Calculated properties

gas-phase reaction BiH3 + H2O → BiH2(OH) + H2
functional: transition-state theory on PBE0-D3(BJ)
remark: not checked against measurements; the barrier from the reactants' complex may be much higher
log10 k_eff (s⁻¹) per molecule at 100 Pa co-reactant pressure and 200 °C: -12.9
log10 k_eff (s⁻¹) per molecule at 100 Pa co-reactant pressure and 300 °C: -10.0
log10 k_eff (s⁻¹) per molecule at 100 Pa co-reactant pressure and 400 °C: -8.0

amorphous In-Ga-Zn oxide (In:Ga:Zn = 3:1:2), O atom (bonded to 3 In and 1 Zn; 3.23 Å from the defect) at interstitial H (charge -1; as H on metal; nearest metals Zn at 1.7 Å, In at 1.9 Å, In at 2.8 Å, Zn at 3.0 Å and Zn at 3.2 Å)
functional: HSE06 on r2SCAN geometries
remark: such values missed their lab check; a learned potential made the glass; usually not the lowest form at this charge; includes a lasting rearrangement of the glass
electric quadrupole coupling constant C_Q of the O-17 nucleus: 1.39 MHz

free-standing (1̄11) slab of monoclinic (P21/c) ZrO₂ with 6 cation layers, bare, doped with 1 La for Zr and 1 interstitial H per 44 Å² cell, dopants in the second cation layer
functional: r2SCAN on r2SCAN+rVV10 geometries
remark: not checked against measurements
dissolution energy of hexagonal La₂O₃ together with H₂O (displaced host cations form monoclinic ZrO₂): 0.732 eV per La
doping-induced change in the vacuum level difference (dopant-side surface minus opposite surface): 0.61 eV

gaseous WCl5(OH)⁻, doublet, anion of: pentachloro(hydroxo)tungsten
functional: ωB97X-D3(BJ)
maximum Hirshfeld spin population on a single Cl atom: 0.06
spin population (Hirshfeld) of the hydroxido ligand: -0.01

ionizing collision of an electron with a free GeCl₂(NH₃) molecule producing GeCl(NH₃) + Cl⁺ + 2e
functional: B2GP-PLYP-D3(BJ)//ωB97X-D3(BJ)
remark: not checked against measurements
0 K thermochemical threshold energy: 17.02 eV

2-atom W cluster on the bare α-Al₂O₃(0001) surface, non-reacted adsorption configuration
functional: HSE06+D3(BJ)//r2SCAN+rVV10
remark: the same calculation in r2SCAN+rVV10 missed its lab check; the program warned about an electronic state; the heaped form may be barely stable, or a saddle
energy of the heaped or upright form less the flat-lying form: 1.30 eV

elemental silicon, substitutional Co dopant, charge -1, spin 1, about Cs symmetry, nucleus: Si with 4 Si at 2.35 to 2.36 Å, 5.93 Å from the atom with the most spin, mean of 4 alike
functional: r2SCAN on HSE06 geometries
spin density integrated over the atom's Voronoi cell: 0.017 electrons

Al/Nb co-doped tetragonal HfO₂ (P42/nmc) with 6.25% Al and 6.25% Nb on the cation sites, in-plane lattice fixed to the polar phase's (001) plane at +2% biaxial strain, most stable orientation of this phase, one Hf₂₈Al₂Nb₂O₆₄ special quasirandom structure
functional: r2SCAN+rVV10
remark: not checked against measurements; the tetragonal cell is distorted, and is tetragonal only on average
short lattice constant of the pseudocubic cell: 5.007 Å
second-longest pseudocubic lattice parameter: 5.079 Å
maximum pseudocubic lattice parameter: 5.339 Å

Al(CH₃)/θ-CuAl₂(001), Al-terminated surface, cell cross-section 1.46 nm^2
functional: rev-vdW-DF2
remark: not checked against measurements; at best metastable in rev-vdW-DF2
average formation energy per adsorbate at a coverage of 10.9 nm⁻², relative to bulk Al and gas-phase CH₄ and H₂: 0.62 eV

am-In₂O₃, O atom (of those within 4 Å) whose 1s level changes most at an O vacancy (charge +2)
functional: r2SCAN ΔSCF
remark: not checked against measurements; a learned potential made the glass; without the cell's charged background, about 0.2 eV higher per unit of positive charge; some sites aren't minima in HSE06; some sites include a lasting rearrangement of the glass
average O 1s binding energy shift of 16 sites with respect to the O average in the defect-free film: 0.32 eV
ΔBE(O 1s) relative to the O mean in the defect-free film (min of 16 sites): -0.54 eV
O 1s BE shift vs. the defect-free film's O mean (highest of 16 sites): 1.05 eV
site-averaged O 1s CLS in 3-fold indium coordination (9 sites, site BE minus mean O BE in the defect-free film): 0.09 eV
site-averaged O 1s CLS in 4-fold indium coordination (7 sites, site BE minus mean O BE in the defect-free film): 0.61 eV

Rb₃Cu₈S₆ (C2/m, no. 12), r2SCAN-optimized geometry with lattice parameters b < c < a
functional: HSE06 + Boltzmann transport with a constant relaxation time
remark: the same calculation in r2SCAN missed its lab check on Hall coefficients for a constant mean free path; so anisotropic that a polycrystal's value can lie far from the mean
direction-averaged ordinary low-field Hall coefficient RH at 295 K (negative for electrons): -8.79 ×10⁻¹⁰ m³/C

Al(CH₃)Br* dissociation into AlBr* and CH₃* on Mo(111)
functional: harmonic transition-state theory on r2SCAN+rVV10//rev-vdW-DF2
remark: the same calculation in rev-vdW-DF2 missed its lab check on barriers
log₁₀ of the forward rate constant kf (s⁻¹) at 200 °C: 8.3
log₁₀ of the forward rate constant kf (s⁻¹) at 300 °C: 9.2
log₁₀ of the forward rate constant kf (s⁻¹) at 400 °C: 9.9
log10 of the backward rate constant in site⁻¹ s⁻¹ at 300 °C and unit coverages: 8.3

amorphous indium zinc oxide with an atomic In:Zn ratio of 1:1, In atom (bonded to 6 O; 3.31 Å from the defect) at interstitial H (charge +1; as a hydroxyl; nearest metals In at 2.5 Å, In at 2.6 Å, In at 2.9 Å, In at 3.2 Å and Zn at 3.2 Å)
functional: r²SCAN
remark: such values missed their lab check, which had only other elements; a learned potential made the glass; includes a lasting rearrangement of the glass; the sign means little, as η is near 1
QCC C_Q for In-115: -87 MHz
electric field gradient asymmetry parameter: 0.98

an isolated pair of neutral Li and Cs atoms, lowest electronic state found, positive if the Cs end is positive
functional: scalar-relativistic r2SCAN
dipole at 0.35 Å internuclear separation: 1.87 D
dipole at 0.4 Å internuclear separation: 1.84 D
dipole at 0.45 Å internuclear separation: 4.33 D
dipole at 0.5 Å internuclear separation: 3.89 D
dipole at 0.6 Å internuclear separation: 0.72 D
dipole at 0.7 Å internuclear separation: -0.01 D

InTaS₂ (P6₃/mmc, no. 194), r²SCAN geometry
functional: r²SCAN
remark: without dispersion, so weakly bound layers or chains may lie too far apart
vF (Fermi-surface average): 5.17 ×10⁵ m/s

amorphous indium gallium zinc oxide with an atomic ratio of In:Ga:Zn = 1:3:2, O atom (bonded to 2 Ga and 1 Zn; 3.11 Å from the defect) at interstitial H (charge -1; as a hydroxyl; nearest metals Ga at 2.5 Å, Zn at 2.5 Å, Ga at 2.6 Å, In at 3.0 Å and Zn at 3.4 Å)
functional: HSE06 on r2SCAN geometries
remark: such values missed their lab check; a learned potential made the glass; metals trap two of the electrons, and in HSE06 such forms are almost never as stable as charge +1
electric quadrupole coupling constant C_Q of the O-17 nucleus: 5.46 MHz